According to DFT-r2SCAN, V3B2 on a GaSb(001) substrate has an interfacial energy per unit area (γ_int) of 1.89 J m⁻².
At the r²SCAN+rVV10 level, CsCl-type HoHg(111) on an antifluorite Li2O(111) substrate (remark: this method failed a lab check: work of separation) shows an interfacial work of separation of 1.01 J m⁻².
According to r²SCAN with HSE06 band edges, LaPd3 on a SiGe(001) substrate (remark: this method failed its lab check) has an electron injection barrier of 0.62 eV and a hole injection barrier of 0.41 eV.
At the r²SCAN+rVV10 with HSE06 band edges level, WC-type MoP(0001)/columbite MgNb2O6(100) (remark: this method failed a lab check: a barrier's change between two metals on one substrate) shows an electron injection barrier of 0.52 eV and a hole injection barrier of 4.66 eV.
According to r²SCAN+rVV10, hexagonal Ti(0001) on a cubic RbCl(100) substrate has a shortest distance across the interface of 2.63 Å and an interface dipole of 3.65 eV.
According to r²SCAN with HSE06 band edges, PtGe on a β-Ga2O3(001) substrate (remark: this method failed its lab check) has an electron injection barrier of 0.68 eV and a hole injection barrier of 3.51 eV.
According to r²SCAN+rVV10, cubic AlAs(110) on an orthorhombic Ca3VN3(001) substrate has an interfacial work of separation of 1.39 J m⁻², a shortest distance across the interface of 1.85 Å and an interface dipole of 1.78 eV.
At the DFT-r2SCAN level, Ge→Bi substitution at the NiGe(001)/Ge(001) junction interface (1.03×10¹⁴ per cm²) (remark: the contact is strongly strained; an idealized interface; this method failed its lab check) shows an energy on the substitutional site in the interior of Ge relative to the main interface site of 1.44 eV, an energy at the substitutional site in the seventh Ge atomic layer relative to the main interface site of 1.15 eV, a dopant energy on the Ge lattice site in the third Ge atomic layer from the interface, relative to the primary interface site of 0.55 eV, a relative energy when substituting for Ge in the first Ge atomic layer (main interface site = 0) of 0.14 eV, a relative energy (substituting for Ge in atomic layer 3 of NiGe, vs. main interface site) of 0.00 eV and an energy difference ΔE (Ge site in the bulk-like region of NiGe minus main interfacial site) of 1.37 eV.